crystal  system  theory  remark  result
methylated amorphous SiO2 with 2.8 Si-CH3/nm² and 1.4 OH/nm² (model of SiOCH)  tricarbonyl(2,3-dimethylbutadiene)ruthenium adsorbed, supercell area of 1.45 nm²  transition-state theory on HSE06-D3(BJ)//r²SCAN+rVV10  not checked against measurements; one patch of a glass that a learned potential made; the slab may have a lower form  log10 of the molecular desorption rate constant in s⁻¹ at 150 °C 10.8; log10 of the molecular desorption rate constant in s⁻¹ at 250 °C 12.3
MoCp(CO)2(NO) adsorbed on Mo(110) precovered with 11.4 O per nm²  1.75 nm² cell  rev-vdW-DF2  the layer rearranges into a higher form than its reference, and a lower one may exist; the layer has a lower arrangement that the search missed  total net Bader charge summed over the adsorbate atoms -1.24 e; adsorption-induced work function change -0.74 eV; highest adsorbate normal-mode frequency (harmonic approximation) 3161 cm⁻¹
gas-phase bond fission of MgBr(OH) yielding Mg(OH) + Br  -  PBE0-D3(BJ)//ωB97X-D3(BJ)  not checked against measurements  energy required to break the bond at T = 0 K 4.08 eV
Si  Au-N pair (Au_Si–N_Si), charge -1, spin 1/2, about Cs symmetry, nucleus: Si with 3 Si at 2.31 to 2.34 Å and 1 Au at 2.36 Å, 2.36 Å from the atom with the most spin  PBEsol on HSE06 geometries  -  spin-up minus spin-down electron count in the atom's Voronoi cell 0.017 electrons